Calculated properties

According to PBEsol, Si: silicon with 3 As added and 2 Si removed, in charge state +2, structure a739fc has an energy from the start of -0.55 eV.